With r²SCAN, we obtain for Fe2Co3Pd6Sn (space group P4/mmm) (remark: the magnetic order is undecided) a net magnetic moment of 1.01 μB per atom.

With HSE06, we obtain for γ-lithium tetrathiophosphate a net magnetic moment of 0.00 μB per atom.

Calculations on ordered Sn0.125Ge0.875 (space group P-43m) with HSE06 yield a net magnetic moment of 0.00 μB per atom.

Calculations on zircon-type scandium orthoarsenate (space group I41/amd) with r2SCAN+rVV10 yield a net magnetic moment of 0.00 μB per atom.

With r²SCAN, we obtain for Sc2NCl (space group P63/mmc) a net magnetic moment of 0.00 μB per atom.

Calculations on Hf6NbN8 (space group Fm-3m) with PBEsol yield a net magnetic moment of 0.00 μB per atom.

With r²SCAN, we obtain for Sc6GeTe5 (space group C2/m) a net magnetic moment of 0.00 μB per atom.

With HSE06, we obtain for CdGaON (space group Pca21) a net magnetic moment of 0.00 μB per atom.